Simulation summary

- LiCaClF2 (P4/nmm): HSE06 calculated direct gap Eg^dir 7.47 eV
- strontium copper fluoride (Sr2CuF6) (#139): r2SCAN ΔHf -3.37 eV per atom
- Dy2CBr2 (P-3m1): PBE (remark: 4f moments left out) net magnetic moment μ 0.00 μB per atom
- C3H2S3 (#1): rev-vdW-DF2 ΔHf 0.15 eV per atom
- sodium copper iron oxide (NaCuFe2O4) (#7): r2SCAN net magnetic moment μ 0.00 μB per atom
- calcium platinum fluoride (CaPtF4) (#140): r2SCAN ΔHf -2.69 eV per atom
- sodium tantalum tungsten hydride (NaTa2W3H5) (#123): r2SCAN ΔHf -0.06 eV per atom
- K2AgVS4 (Fddd): r²SCAN+rVV10 smaller of the donor d-orbital contribution to the VBM and the acceptor d-orbital contribution to the CBM 15 %